DFT results

Within r2SCAN+D3(BJ), Ga substituting for Sn (site 2 of 3) in VSn3S6Se2 [P2/m] (1 in 6) is found to have an a of 6.342 Å, a cell length b of 3.554 Å, a cell length c of 11.85 Å, a mean dopant-site bond length (CN = 6) of 2.550 Å and an atomic volume change ΔΩ/Ω0 of -2.386 %.
MgZnSe2 [Pmc21] was studied in HSE, where its a equals 4.118 Å, its cell length b equals 7.160 Å, its cell length c equals 6.724 Å, its volumetric mass density equals 4.148 g cm⁻³, its average nearest-neighbor distance ⟨dNN⟩ equals 2.496 Å and its smallest interatomic separation equals 2.467 Å.
Within r²SCAN, a substitutional Li impurity in hcp aluminum [P6_3/mmc] (Li doping level: 2.78%) is found to have an a of 2.812 Å, a cell length c of 4.657 Å, a mean dopant-site bond length (CN = 12) of 2.822 Å and an atomic volume change ΔΩ/Ω0 of -0.052 %.
Se substituting for P in BaCu4P2 [C2/m] (on 1 of 10 sublattice sites) was studied in r²SCAN, where its a equals 3.962 Å, its cell length b equals 15.28 Å, its cell length c equals 4.034 Å, its mean dopant-site bond length (CN = 4) equals 2.466 Å and its atomic volume change ΔΩ/Ω0 equals 0.809 %.
Nb5SnGe2 [Fmmm] was studied in r²SCAN, where its a equals 9.639 Å, its cell length b equals 9.651 Å and its cell length c equals 12.16 Å.
S substituting for O (site 1 of 2) in CaZn2TeO6 [R3] (on 1 of 24 sublattice sites) was studied in HSE, where its a equals 5.408 Å, its cell length c equals 14.61 Å, its mean dopant-site bond length (CN = 2) equals 2.316 Å and its atomic volume change ΔΩ/Ω0 equals 3.298 %.
Si2C3 [Cm] was studied in r²SCAN, where its a equals 10.12 Å, its cell length b equals 2.991 Å, its cell length c equals 7.337 Å, its volumetric mass density equals 3.173 g cm⁻³, its average nearest-neighbor distance ⟨dNN⟩ equals 1.717 Å and its ∠(a, c) of the conventional cell equals 119.6 °.
S substituting for Cl in Fr2ScAgCl6 [I4/mmm] (on 1 of 18 sublattice sites) was studied in r²SCAN, where its a equals 7.497 Å, its cell length c equals 10.43 Å, its mean dopant-site bond length (CN = 2) equals 2.512 Å and its atomic volume change ΔΩ/Ω0 equals 0.196 %.